Simulation summary

## Ru2Al3 intermetallic (space group I4/mmm), titanium atom occupying an aluminum lattice site, aluminum site, Wyckoff 2a
r²SCAN results
relaxation volume in a 245-site supercell: 2.3 Å³
nearest defect atom–Ru distance: 2.66 angstrom
Q_Bader(Ti), defect atom: 1.50 e

## alpha-quartz SiO2 (space group P3221), interstitial Si, charge +3, spin 1/2, about C1 symmetry, nucleus: O with 3 Si at 1.72 to 1.78 Å, 1.78 Å from the atom with the most spin
r²SCAN on HSE06 geometries results
remark: this charge is never the stable one
CQ(¹⁷O): 5.81 MHz
N↑ − N↓ in the atom's Voronoi cell: 0.052 electrons

## the reaction MoO2Cl2(g) + 3 SiH4(g) → Mo(s) + SiCl2(g) + 2 SiH3OH(g) + 2 H2(g)
optB88-vdW//rev-vdW-DF2 results
remark: this method missed its lab check, putting depositions too far uphill
reaction energy without zero-point or thermal corrections: -0.78 eV
Gibbs reaction energy at 200 °C, all gases at 1 bar each: -1.39 eV
Gibbs reaction energy at 300 °C, all gases at 1 bar each: -1.55 eV
Gibbs reaction energy at 400 °C, all gases at 1 bar each: -1.71 eV

## magnesium-doped wurtzite ZnO, 25% of cation sites, column-ordered along the c direction, fully relaxed Zn36Mg12O48 supercell, single-domain
r²SCAN+rVV10 results
frozen-ion piezoelectric constant e33: -0.54 C/m²
internal-relaxation part of the piezoelectric stress coefficient e33: 1.93 C/m²
unrelaxed-ion elastic constant C33: 299 GPa

## non-crystalline Si4O5N2, one triplet O2 molecule, bottleneck site of one cell, centred 2.1 Å from the nearest atom of the original gas-free glass, encircled by 7 Si, 3 N and 4 O ring atoms, nearest contact oxygen to oxygen at 2.40 Å
rev-vdW-DF2 on r²SCAN+rVV10 geometries results
remark: not checked against measurements; a learned potential made the glass; the search can miss sites where the gas takes an electron or reacts
permeation energy barrier ΔE_perm (top of the easiest pathway through the glass, with the free gas as zero): 1.75 eV
Ea for diffusion (highest transition state on the easiest route through the glass vs. the most stable site): 1.85 eV

## polar orthorhombic (Pca21) HfO2, (111) film at +2% biaxial strain
r²SCAN+rVV10 results
mean Born effective charge on Hf atoms: 5.20 e
mean Born effective charge on O atoms: -2.60 e

## gas-phase dissociative electron attachment e⁻ + GaMe2(nBu) → GaMe(nBu)⁻ + CH3
r²SCAN-D4//ωB97X-D3(BJ) results
remark: not checked against measurements
0 K thermochemical limit for the reaction: 2.02 eV

## AlN(10-10), with one NH2 on each top Al and one H on each top N, band of the scissor of NH2 bonded to Al and Hf (mixed with the scissor of NH2 bonded to Al; one mode per cell) at the reacting site after the step N-H* + HfCl4 → N-HfCl3* + HCl, 0.9 nm² cell
HSE06-D3(BJ) results
remark: the product may have lower forms
vibrational frequency in the harmonic approximation: 1554 1/cm